Calculated properties

crystal, space group, case, functional, result, expt.
ordered Ge0.9Si0.1, R3m, -, PET-OMat-S (machine-learned potential), elastic Debye temperature 347.5 K, -
Pa3Sb4, I-43d, -, MS2, calculated band gap 0.00 eV, -
AgPd2Sb, R-3m, at 4.5 GPa, PBEsol, density of states within about 0.2 eV of the Fermi level 0.385 states/eV per atom, -
ordered GaSe0.5S0.5, P-3m1, -, PBE+D3(BJ), shear modulus (Hill average) 20.15 GPa; Young's modulus (Hill average) 50.13 GPa; elastic constant C11 100.7 GPa; elastic constant C12 25.77 GPa; elastic constant C13 9.94 GPa, -
ZrNbSi2, Pmmm, at 5 GPa, PBE, lowest optical phonon at the zone centre (negative if imaginary) 49.20 cm⁻¹, -
SrTiO3, R3m, on the lattice of BaTiO3, GW (G0W0 from PBE), calculated smallest direct gap 4.826 eV, "unstrained SrTiO3 (cubic perovskite, Pm-3m): smallest direct gap 3.75 eV"
TaWTe4, P-6m2, -1% equibiaxial strain in (0001), rev-vdW-DF2, volume 25.8 Å³/atom, -
BaSrZrSnO6, F-43m, "(001)-plane biaxial strain: +2.4%, cell clamped out of plane", SevenNet-l3i5+D3(BJ) (machine-learned potential), "energy relative to the unstrained cell 18.32 meV/atom; mean in-plane stress, positive in tension 7.979 GPa", -